DFT-r2SCAN run on Th(CO3)2 (space group #15) finished: field gradient Vzz (Th) = -22.4 ×10²¹ V/m², field gradient's asymmetry (Th) = 0.18, quadrupole coupling size (Th) = 1683 MHz, highest NQR line (Th) = 502 MHz, field gradient Vzz (C) = 2.82 ×10²¹ V/m², field gradient's asymmetry (C) = 0.25
DFT-r2SCAN run on SrSnIrO6 (space group #163) finished: field gradient Vzz (Sr) = -3.16 ×10²¹ V/m², field gradient's asymmetry (Sr) = 0.07, quadrupole coupling size (Sr) = 23.3 MHz, highest NQR line (Sr) = 3.88 MHz, field gradient Vzz (Sn) = 6.33 ×10²¹ V/m², field gradient's asymmetry (Sn) = 0.05
DFT-r2SCAN run on Rb2KHfOF5 (space group #107) finished: field gradient Vzz (Rb) = 2.79 ×10²¹ V/m², field gradient's asymmetry (Rb) = 0.94, quadrupole coupling size (Rb) = 9.00 MHz, highest NQR line (Rb) = 5.12 MHz, field gradient Vzz (K) = -1.13 ×10²¹ V/m², field gradient's asymmetry (K) = 0.00
r2SCAN+U run on LiTlNiF6 (space group #102) finished: field gradient Vzz (Li) = -0.028 ×10²¹ V/m², field gradient's asymmetry (Li) = 0.52, quadrupole coupling size (Li) = 0.027 MHz, highest NQR line (Li) = 0.014 MHz, field gradient Vzz (Tl) = 11.0 ×10²¹ V/m², field gradient's asymmetry (Tl) = 0.56
DFT-r2SCAN run on Fe5Rh6Zn (space group Immm) finished: field gradient Vzz (Zn) = -0.30 ×10²¹ V/m², field gradient's asymmetry (Zn) = 0.34, quadrupole coupling size (Zn) = 0.876 MHz, highest NQR line (Zn) = 0.257 MHz
r2SCAN+rVV10 run on Hf(BH4)4 (space group #215) finished: field gradient Vzz (Hf) = 0.00 ×10²¹ V/m², field gradient Vzz (B) = -1.33 ×10²¹ V/m², field gradient's asymmetry (B) = 0.00, quadrupole coupling size (B) = 1.31 MHz, highest NQR line (B) = 0.653 MHz
DFT-r2SCAN run on Ti3TaNi2 (space group #123) finished: field gradient Vzz (Ta) = 1.67 ×10²¹ V/m², field gradient's asymmetry (Ta) = 0.00, quadrupole coupling size (Ta) = 128 MHz, highest NQR line (Ta) = 27.4 MHz, field gradient Vzz (Ni) = -1.61 ×10²¹ V/m², field gradient's asymmetry (Ni) = 0.00
DFT-r2SCAN run on MgRuSbO6 (space group #102) finished: field gradient Vzz (Mg) = 0.41 ×10²¹ V/m², field gradient's asymmetry (Mg) = 0.10, quadrupole coupling size (Mg) = 1.97 MHz, highest NQR line (Mg) = 0.589 MHz, field gradient Vzz (Ru) = 2.10 ×10²¹ V/m², field gradient's asymmetry (Ru) = 0.28
r2SCAN+rVV10 run on C15H13ClNO2PSe (space group #2) finished: field gradient Vzz (Se) = 43.3 ×10²¹ V/m², field gradient's asymmetry (Se) = 0.20, field gradient Vzz (Cl) = 35.3 ×10²¹ V/m², field gradient's asymmetry (Cl) = 0.02, quadrupole coupling size (Cl) = 69.7 MHz, highest NQR line (Cl) = 34.9 MHz
DFT-r2SCAN run on CaPtP (space group #187) finished: field gradient Vzz (Ca) = -0.91 ×10²¹ V/m², field gradient's asymmetry (Ca) = 0.00, quadrupole coupling size (Ca) = 0.893 MHz, highest NQR line (Ca) = 0.191 MHz, field gradient Vzz (P) = -1.79 ×10²¹ V/m², field gradient's asymmetry (P) = 0.00
DFT-r2SCAN run on SrScPd2Al4 (space group #38) finished: field gradient Vzz (Sr) = 4.04 ×10²¹ V/m², field gradient's asymmetry (Sr) = 0.66, quadrupole coupling size (Sr) = 29.8 MHz, highest NQR line (Sr) = 4.79 MHz, field gradient Vzz (Sc) = -3.64 ×10²¹ V/m², field gradient's asymmetry (Sc) = 0.87
r2SCAN+rVV10 run on DyScSb (space group #129) finished: field gradient Vzz (Sc) = -0.23 ×10²¹ V/m², field gradient's asymmetry (Sc) = 0.00, quadrupole coupling size (Sc) = 1.22 MHz, highest NQR line (Sc) = 0.261 MHz, field gradient Vzz (Sb) = 2.89 ×10²¹ V/m², field gradient's asymmetry (Sb) = 0.00
DFT-r2SCAN run on Sr2H3Cl (space group #164) finished: field gradient Vzz (Sr) = 5.25 ×10²¹ V/m², field gradient's asymmetry (Sr) = 0.00, quadrupole coupling size (Sr) = 38.7 MHz, highest NQR line (Sr) = 6.46 MHz, field gradient Vzz (Cl) = -0.108 ×10²¹ V/m², field gradient's asymmetry (Cl) = 0.00
DFT-r2SCAN run on Ti6MoFe5 (space group #71) finished: field gradient Vzz (Mo) = 1.06 ×10²¹ V/m², field gradient's asymmetry (Mo) = 0.24, quadrupole coupling size (Mo) = 0.564 MHz, highest NQR line (Mo) = 0.167 MHz
r2SCAN+rVV10 run on KPbPS4 (space group Pnma) finished: field gradient Vzz (K) = 1.74 ×10²¹ V/m², field gradient's asymmetry (K) = 0.25, quadrupole coupling size (K) = 2.54 MHz, highest NQR line (K) = 1.28 MHz, field gradient Vzz (Pb) = 15.0 ×10²¹ V/m², field gradient's asymmetry (Pb) = 0.52
DFT-r2SCAN run on iridium trifluoride (IrF3) (space group #167) finished: field gradient Vzz (F) = 18.9 ×10²¹ V/m², field gradient's asymmetry (F) = 0.65
DFT-r2SCAN run on BaRuZn3 (space group #221) finished: field gradient Vzz (Ba) = 0.00 ×10²¹ V/m², field gradient Vzz (Ru) = 0.00 ×10²¹ V/m², field gradient Vzz (Zn) = -9.75 ×10²¹ V/m², field gradient's asymmetry (Zn) = 0.00, quadrupole coupling size (Zn) = 28.8 MHz, highest NQR line (Zn) = 8.63 MHz
DFT-r2SCAN run on La2Rh2Sn (space group #127) finished: field gradient Vzz (Sn) = 5.80 ×10²¹ V/m², field gradient's asymmetry (Sn) = 0.00
DFT-r2SCAN run on Ba3Au3Ga2 (space group #63) finished: field gradient Vzz (Ga) = 3.41 ×10²¹ V/m², field gradient's asymmetry (Ga) = 0.53, quadrupole coupling size (Ga) = 14.1 MHz, highest NQR line (Ga) = 7.37 MHz
r2SCAN+rVV10 run on CsBa2Br5 (space group #14) finished: field gradient Vzz (Cs) = 4.35 ×10²¹ V/m², field gradient's asymmetry (Cs) = 0.32, quadrupole coupling size (Cs) = 0.361 MHz, highest NQR line (Cs) = 0.077 MHz
r2SCAN+U run on GdMo5O8 (space group #14) finished: field gradient Vzz (Gd) = -15.0 ×10²¹ V/m², field gradient's asymmetry (Gd) = 0.68, quadrupole coupling size (Gd) = 462 MHz, highest NQR line (Gd) = 248 MHz
DFT-r2SCAN run on SrCaRh (space group #64) finished: field gradient Vzz (Sr) = -3.41 ×10²¹ V/m², field gradient's asymmetry (Sr) = 0.86, quadrupole coupling size (Sr) = 25.1 MHz, highest NQR line (Sr) = 3.93 MHz, field gradient Vzz (Ca) = -4.54 ×10²¹ V/m², field gradient's asymmetry (Ca) = 0.36
r2SCAN+rVV10 run on NaBaTaS4 (space group #14) finished: field gradient Vzz (Na) = 0.66 ×10²¹ V/m², field gradient's asymmetry (Na) = 0.34, quadrupole coupling size (Na) = 1.65 MHz, highest NQR line (Na) = 0.840 MHz, field gradient Vzz (Ba) = -5.54 ×10²¹ V/m², field gradient's asymmetry (Ba) = 0.61
r2SCAN+rVV10 run on Sr4BiSe2 (space group Cmcm) finished: field gradient Vzz (Bi) = -34.7 ×10²¹ V/m², field gradient's asymmetry (Bi) = 0.57, quadrupole coupling size (Bi) = 354 MHz, highest NQR line (Bi) = 57.3 MHz, field gradient Vzz (Se) = 2.31 ×10²¹ V/m², field gradient's asymmetry (Se) = 0.15